[PBEsol ΔSCF on r²SCAN+rVV10 geometries] am-InGaZnO4 with a surface OH concentration of 6.9 per nm², surface Ga atom (bonded to 3 O, and to N of the adsorbate; 1.0 Å below the adsorbate-free surface's top heavy atom) beside reacted Zr(NMe2)4 (turned into C8H25N4Zr (with H from the slab, on Ga and O)), 0.86 nm⁻² coverage (remark: its lab check passed, but had no case like this; one small patch, and a learned potential made the glass; the surface is metastable, as it has a lower form; other products may be lower): core-level Ga 2p3/2 binding-energy shift (relative to the substrate's own line) = 0.19 eV